Within r2SCAN+rVV10, GdSb18As5S36 (P1, #1) is found to have a shear modulus of elasticity of 17 GPa and an elastic modulus of 42 GPa. Within DFT (r2SCAN), SiC (P-3m1, #164) is found to have a shear modulus of elasticity of 185 GPa and an elastic modulus of 431 GPa. In experiments on SiC (phase not stated), the shear modulus is 174 GPa (ceramic, reaction bonded, density 3210 kg/m3) and the Young's modulus is 410 GPa (ceramic, sintered). the (0 0 1) Ti2V2Mo6ZnGe3C8 surface (Cm, #8) was studied in DFT (r2SCAN), where its r2SCAN-calculated fluorine adsorption energy ΔE_F equals -0.46 eV. KMnS2 (Pnma) was studied in DFT (r2SCAN), where its shear modulus of elasticity equals 18 GPa and its elastic modulus equals 46 GPa. Within DFT (r2SCAN), SrSnF6 (R-3, #148) is found to have a volumetric mass density of 3.33 g/cm3 and a crystal binding energy relative to isolated atoms of 4.61 eV/atom. Within DFT (r2SCAN), the (010) surface of InGa3Se5 (P1) (remark: may be polar) is found to have an E_surf of 0.35 J m-2. KSrSiTe3 (C2/m) was studied in DFT (r2SCAN), where its shear modulus of elasticity equals 10 GPa and its elastic modulus equals 26 GPa. Within DFT (r2SCAN), Ta3Co20B6 (Fm-3m, #225) is found to have a shear modulus of elasticity of 126 GPa and an elastic modulus of 326 GPa.